Computed values

(101) face of alpha-cristobalite SiO₂ carrying 4.9 hydroxyls per square nanometre as single silanols, O atom (in a molecule with no bond to the surface; bonded to H and C; accepting an H bond from O, donating an H bond to O) of intact adsorbed 2,2,6,6-tetramethyl-3,5-heptanedione (enol), coverage 0.61 × 10¹⁴ cm⁻² by r2SCAN ΔSCF on r2SCAN+rVV10 geometries (remark: its lab check passed, but had no case like this) -> BE(O 1s) relative to E_vac of the surface prior to adsorption (single-line experimental calibration) 539.05 eV, ΔEB(O 1s) relative to the substrate line 1.08 eV, initial-state contribution to the O 1s core-level shift relative to the substrate peak 1.30 eV, final-state component of the O 1s CLS (referenced to the substrate line) -0.22 eV